[r²SCAN] TmAu2 (001) [I4/mmm], Au termination above Tm: Au surface-atom displacement along the outward normal, referenced to the slab center = -0.01 Å
[r²SCAN] Er(OH)3 (erbium trihydroxide) [P6_3/m], (10-10) facet, O termination above 2 H: O surface-atom displacement along the outward normal, referenced to the slab center = -0.01 Å
[r²SCAN+rVV10] Mg2Ga2S5 [P-3m1], (0001) surface, ending in S over Ga: S surface-atom displacement along the outward normal, referenced to the slab center = 0.00 Å
[r²SCAN] Y5ScIn6 [Immm], (011) surface, ending in half a plane of Y over In, Y and In: Y surface-atom displacement along the outward normal, referenced to the slab center = -0.38 Å
[r²SCAN] FeAl6 (111) [Cmcm], Al termination above Al and Al: Al surface-atom displacement along the outward normal, referenced to the slab center = -0.13 Å
[r²SCAN+rVV10] Sr3In2P4 (110) [Pnnm], P termination above In, Sr and P: P surface-atom displacement along the outward normal, referenced to the slab center = -0.14 Å
[r²SCAN] Au2HfAl (100) [Fm-3m], half a plane of Au termination above HfAl: Au surface-atom displacement along the outward normal, referenced to the slab center = -0.27 Å
[r²SCAN] pseudobrookite-type Ga2TiO5 (011), half a plane of O termination above GaTiO: O surface-atom displacement along the outward normal, referenced to the slab center = -0.09 Å
[r²SCAN] ilmenite-type zinc tin trioxide (0001), Zn termination above 3 O: Zn surface-atom displacement along the outward normal, referenced to the slab center = -0.56 Å
[r²SCAN] Ta2B (ditantalum boride) [I4/mcm], (100) facet, Ta termination above B: Ta surface-atom displacement along the outward normal, referenced to the slab center = -0.16 Å
[r²SCAN+U] NiV2O6 (nickel(II) metavanadate) [C2/c], (11-1) facet, O termination above V: O surface-atom displacement along the outward normal, referenced to the slab center = 1.14 Å
[r²SCAN] Li3TaO4 [P2/c], (11-1) surface, ending in Li2O over LiO, 2 O, LiTa, 2 O, Ta and LiO: O surface-atom displacement along the outward normal, referenced to the slab center = 0.04 Å
[r²SCAN] CrP2 (chromium diphosphide) [C2/m], (001) facet, P termination above Cr: P surface-atom displacement along the outward normal, referenced to the slab center = -0.14 Å
[r²SCAN] Cu2TeS3 (010) [Cc], CuS termination above S: Cu surface-atom displacement along the outward normal, referenced to the slab center = -0.50 Å, S surface-atom displacement along the outward normal, referenced to the slab center = 0.11 Å
[r²SCAN+rVV10] BiGe4Te5 (001) [Immm], half a plane of BiTe termination above Ge: Bi surface-atom displacement along the outward normal, referenced to the slab center = -0.22 Å, Te surface-atom displacement along the outward normal, referenced to the slab center = -0.18 Å
[r²SCAN+rVV10] Sc2BiSb [P63/mmc], (10-11) surface, ending in half a plane of Sb over Bi: Sb surface-atom displacement along the outward normal, referenced to the slab center = 0.06 Å